| crystal | symmetry | system | functional | remark | result |
|---|---|---|---|---|---|
| Ge<sub>16</sub>K<sub>10</sub>Na<sub>8</sub>O | P1 | - | HSE06 | - | computed bandgap 1.36 eV |
| O<sub>5</sub>SiSr<sub>3</sub> | I4/mcm | neutral O monovacancy, O-rich | r2SCAN | - | formation energy 6.91 eV |
| GeC11F24 | P1 | - | rev-vdW-DF2 | - | net spin moment 0.00 Bohr magnetons per atom |
| AgS<sub>6</sub>Ti<sub>3</sub> | P-31m | (2-1-11) facet | r2SCAN | - | surface energy 0.40 J m-2 |
| Ge<sub>2</sub>Hf<sub>5</sub>O<sub>20</sub>Si<sub>3</sub> | I-4 | - | r2SCAN | - | shear modulus G 111 GPa; Young's modulus (Y) 290 GPa |
| N<sub>12</sub>Sc<sub>4</sub>VY<sub>7</sub> | Cm | - | r²SCANh | - | computed bandgap 0.74 eV |
| Al<sub>2</sub>CNb<sub>3</sub> | P4<sub>1</sub>32 | - | r2SCAN | - | density ρ 6.41 g/cm3; energy above the lowest-energy combination of other phases -24 meV/atom; cohesive energy per atom 6.24 eV per atom; density of states at the Fermi level 0.29 per eV per atom |
| CuGeP<sub>3</sub>Si | Cc | H interstitial defect | the study of a defect (r²SCAN, against HSE06's band edges) | - | E<sub>f</sub>(defect) at E<sub>F</sub> = (E<sub>V</sub> + E<sub>C</sub>)/2 for the most favorable chemical potentials 1.58 eV |
| LiMg5Ti12O30 | Amm2 | (031) surface, slab: large | r2SCAN | - | E<sub>ad</sub> of F using r²SCAN 1.88 eV |
| Al<sub>2</sub>BRu<sub>2</sub>Sr<sub>2</sub> | I4/mmm | - | r2SCAN | - | shear modulus G 41.9 GPa; Young's modulus (Y) 97.7 GPa |
| LiNa<sub>2</sub>Pd<sub>2</sub> | I4/mmm | (001) facet | r2SCAN | - | vacuum work function 2.68 eV |
| Ba<sub>40</sub>Bi<sub>15</sub>O<sub>16</sub>Zr | I4/mmm | - | r²SCAN+rVV10 | the magnetic order is undecided | maximum local magnetic moment 2.45 Bohr magnetons; J<sub>s</sub> 0.00 T; lowest energy among non-FM spin configurations, referenced to FM -1 meV per magnetic atom |
| Br<sub>3</sub>Cl<sub>3</sub>Cr<sub>2</sub> | R3 | - | r²SCAN+U+rVV10 | - | interlayer sliding barrier 0.98 meV Å⁻² |
| GdLiMg<sub>14</sub>Se<sub>16</sub> | I4/mmm | - | HSEsol | - | volume 20.5 Å^3/atom |
| spinel ZnIn2O4 | Fd-3m | - | HSE06 | - | computed direct band gap 2.97 eV; computed band gap with SOC 2.95 eV |
| F<sub>6</sub>NbTl | R-3 | - | r²SCAN+rVV10 | - | E<sub>ST</sub>(h⁺) 0.95 eV; hole polaron level above the VBM 2.55 eV |